A surface Si atom (bonded to 4 Ni and Si, and to Si of the adsorbate; 0.1 Å above the adsorbate-free surface's top heavy atom) beside reacted SiH3Cl (split into SiH3 (on Ni and Si) and Cl (on Si)) on pristine NiSi(010) in the Pnma setting with b as the smallest lattice parameter (surface coverage 0.89 nm⁻²) was studied in PBEsol ΔSCF on r2SCAN+rVV10 geometries (remark: its lab check passed, but had no case like this; the thin slab distorts; the surface is metastable, as it has a lower form; other products may be lower), where its Si 2p3/2 XPS peak position on a Fermi-referenced binding-energy scale calibrated with one measured line equals 99.43 eV and its Si 2p3/2 binding energy shift relative to the substrate peak equals -0.33 eV.